{"formula": "Al₂In₂ScN₅", "sg": "No. 8", "case": "neutral Al vacancy defect (Vac_{Al}) (site 2 of 2), 30 atoms per supercell", "xc": "LDA", "calculated largest energy gap near the Fermi level [eV]": 2.023, "calculated HOMO-LUMO energy gap ΔEHL [eV]": 0.000}
{"formula": "Pb₃MgSe₂Te₂", "sg": "No. 160", "xc": "LDA", "calculated largest energy gap near the Fermi level [eV]": 0.556, "calculated HOMO-LUMO energy gap ΔEHL [eV]": 0.556}
{"formula": "AlIn₂PAs₂", "sg": "No. 119", "case": "substitutional Te on the As site (Te_{As}), Te doping level: 25%", "xc": "TASK", "calculated largest energy gap near the Fermi level [eV]": 1.183, "calculated HOMO-LUMO energy gap ΔEHL [eV]": 0.000}
{"formula": "HgMg₃S₄", "sg": "No. 65", "case": "substitutional As on the S site (As_{S}) (next to 2 Hg and 4 Mg), on 1 of 16 sublattice sites", "xc": "B1WC", "remark": "doubtful", "calculated largest energy gap near the Fermi level [eV]": 0.566, "net spin magnetic moment per cell [Bohr magnetons]": 0.250, "maximum local spin moment [Bohr magnetons]": 0.060}
{"formula": "Mg3Cd3S2Se4", "sg": "P3m1", "case": "neutral Cd-on-Mg antisite (next to 3 S and 1 Se), 36-atom cell", "xc": "rMS-RPBEl", "calculated largest energy gap near the Fermi level [eV]": 1.512, "calculated HOMO-LUMO energy gap ΔEHL [eV]": 1.512}
{"formula": "BaLi₂SiSSe₃", "sg": "No. 8", "xc": "vdW-DF3-opt1", "calculated largest energy gap near the Fermi level [eV]": 2.129, "calculated HOMO-LUMO energy gap ΔEHL [eV]": 2.129}
{"formula": "In3AlAs4", "sg": "I-42m", "case": "Te substituting for As, 1 in 16", "xc": "r²SCAN+D3(BJ)-ATM", "calculated largest energy gap near the Fermi level [eV]": 0.630, "calculated HOMO-LUMO energy gap ΔEHL [eV]": 0.000}
{"formula": "BiTaLi₂O₆", "sg": "No. 146", "case": "substitutional W on the Ta site (W_{Ta}), on 1 of 4 sublattice sites", "xc": "PBEsol", "calculated largest energy gap near the Fermi level [eV]": 1.258, "calculated HOMO-LUMO energy gap ΔEHL [eV]": 0.000}
{"formula": "Ca₄LiB₃N₆", "sg": "No. 229", "xc": "HSE06", "calculated largest energy gap near the Fermi level [eV]": 3.395, "calculated HOMO-LUMO energy gap ΔEHL [eV]": 3.395}
{"formula": "Li3BrI2", "sg": "Imm2", "case": "Te substituting for I, 1 in 18", "xc": "HSE06", "calculated largest energy gap near the Fermi level [eV]": 3.025, "calculated HOMO-LUMO energy gap ΔEHL [eV]": 1.491, "net spin magnetic moment per cell [Bohr magnetons]": 1, "maximum local spin moment [Bohr magnetons]": 0.492}
{"formula": "ilmenite magnesium titanate", "case": "substitutional Ru on the Mg site (Ru_{Mg}), on 1 of 8 sublattice sites", "xc": "HISS", "remark": "doubtful", "calculated largest energy gap near the Fermi level [eV]": 3.384, "expt.": "undoped MgTiO3 (geikielite, R-3): band gap = 3.7 eV"}
{"formula": "Zr₃Si₅C₈", "sg": "No. 156", "case": "substitutional B on the C site (B_{C}) (site 5 of 8), on 1 of 24 sublattice sites", "xc": "PBEsol", "calculated largest energy gap near the Fermi level [eV]": 0.317, "calculated HOMO-LUMO energy gap ΔEHL [eV]": 0.317}
{"formula": "Cd8S4SeTe3", "sg": "Cm", "case": "Ag substituting for Cd (site 4 of 8), 12.5% Ag", "xc": "r2SCAN", "calculated largest energy gap near the Fermi level [eV]": 0.700, "calculated HOMO-LUMO energy gap ΔEHL [eV]": 0.000}
{"formula": "ZnMgO₂", "sg": "No. 156", "case": "substitutional Sn on the Zn site (Sn_{Zn}), on 1 of 9 sublattice sites", "xc": "PBEsol", "calculated largest energy gap near the Fermi level [eV]": 1.173, "calculated HOMO-LUMO energy gap ΔEHL [eV]": 1.173, "expt.": "Mg0.5Zn0.5O (alloy): band gap = 4.5 eV (film, metastable solid solution)"}
{"formula": "VCrCsCl₆", "sg": "No. 149", "case": "neutral Li interstitial (Liᵢ), 27 atoms per supercell", "xc": "PBEsol", "calculated largest energy gap near the Fermi level [eV]": 0.727, "calculated HOMO-LUMO energy gap ΔEHL [eV]": 0.000}
{"formula": "alpha-triphosphorus pentanitride", "sg": "No. 15", "xc": "DD-RSH-CAM", "calculated largest energy gap near the Fermi level [eV]": 6.460, "calculated HOMO-LUMO energy gap ΔEHL [eV]": 6.460, "expt.": "P3N5 (amorphous): optical gap = 5.1 eV (film, approximate value)"}
{"formula": "stannite copper cadmium tin sulfide", "sg": "No. 121", "case": "substitutional Co on the Cu site (Co_{Cu}), on 1 of 8 sublattice sites", "xc": "HSE06", "remark": "doubtful: the moment doesn't fit the electron count, so bands are partly filled on this k-mesh", "calculated largest energy gap near the Fermi level [eV]": 0.987, "calculated HOMO-LUMO energy gap ΔEHL [eV]": 0.000, "net spin magnetic moment per cell [Bohr magnetons]": 2.75, "maximum local spin moment [Bohr magnetons]": 2.457, "expt.": "undoped Cu2CdSnS4 (I-42m): optical gap = 1.37 eV"}
{"formula": "MgMnC2O6", "sg": "R-3", "xc": "TASK", "calculated largest energy gap near the Fermi level [eV]": 4.812, "calculated HOMO-LUMO energy gap ΔEHL [eV]": 4.812}
{"formula": "AlGa₃P₂Sb₂", "sg": "No. 5", "case": "neutral antisite Ga on the Sb sublattice (Ga_{Sb}), 32 atoms per supercell", "xc": "HSE06", "calculated largest energy gap near the Fermi level [eV]": 0.796, "calculated HOMO-LUMO energy gap ΔEHL [eV]": 0.000, "maximum local spin moment [Bohr magnetons]": 0.291}
{"formula": "tetragonal silver indium sulfide", "case": "substitutional Ir on the In site (Ir_{In}), on 1 of 8 sublattice sites", "xc": "HSE06", "remark": "doubtful: a hybrid seldom loses a moment, so this one has probably kept a false state from its start", "calculated largest energy gap near the Fermi level [eV]": 0.716, "calculated HOMO-LUMO energy gap ΔEHL [eV]": 0.000, "net spin magnetic moment per cell [Bohr magnetons]": 0.000, "maximum local spin moment [Bohr magnetons]": 0.000, "expt.": "undoped AgInS2 (tetragonal chalcopyrite, I-42d): band gap = 1.87 eV"}
{"formula": "Sn₂Ge₃Si₃", "sg": "No. 38", "xc": "SOGGA11-X", "calculated largest energy gap near the Fermi level [eV]": 1.831, "calculated HOMO-LUMO energy gap ΔEHL [eV]": 1.831}
{"formula": "Sr2Ta2O7", "sg": "C2/m", "xc": "HISS", "calculated largest energy gap near the Fermi level [eV]": 6.990, "calculated HOMO-LUMO energy gap ΔEHL [eV]": 6.990, "expt.": "Sr2Ta2O7 (Cmcm): band gap = 4.6 eV (powder)"}
{"formula": "In₅CsS₈", "sg": "No. 12", "xc": "HSE06", "calculated largest energy gap near the Fermi level [eV]": 2.316, "calculated HOMO-LUMO energy gap ΔEHL [eV]": 2.316}
{"formula": "V₄Sr₆AsO₁₅", "sg": "No. 160", "xc": "PBEsol0", "calculated largest energy gap near the Fermi level [eV]": 2.008, "calculated HOMO-LUMO energy gap ΔEHL [eV]": 0.000, "maximum local spin moment [Bohr magnetons]": 0.382}